Sc4Ca in I4/mmm; DFT (r2SCAN); mean Sc Bader volume: 28.2 Å³; mean Ca Bader volume: 19.6 Å³
Hf2Sb in I4/mmm; DFT (r2SCAN); mean Hf Bader volume: 18.9 Å³; mean Sb Bader volume: 27.2 Å³
Gd2GeO7C in P-1; DFT (r2SCAN); mean Gd Bader volume: 14.3 Å³; mean Ge Bader volume: 7.9 Å³; mean C Bader volume: 2.9 Å³; mean O Bader volume: 13.8 Å³
IrRb2CsBr6 in Pmmn; r²SCAN+rVV10; mean Cs Bader volume: 38.2 Å³; mean Rb Bader volume: 28.9 Å³; mean Ir Bader volume: 16.4 Å³; mean Br Bader volume: 37.0 Å³
Al2Cu3Zr3 in P-62m; DFT (r2SCAN); mean Zr Bader volume: 16.5 Å³; mean Cu Bader volume: 20.3 Å³; mean Al Bader volume: 13.3 Å³
AlSe in C2/m; r²SCAN+rVV10; mean Al Bader volume: 10.2 Å³; mean Se Bader volume: 38.5 Å³
Ba7Pt3 in P63mc; DFT (r2SCAN); mean Ba Bader volume: 38.4 Å³; mean Pt Bader volume: 44.2 Å³
BiBaNa in P-62m; r²SCAN+rVV10; mean Na Bader volume: 11.5 Å³; mean Ba Bader volume: 32.8 Å³; mean Bi Bader volume: 65.1 Å³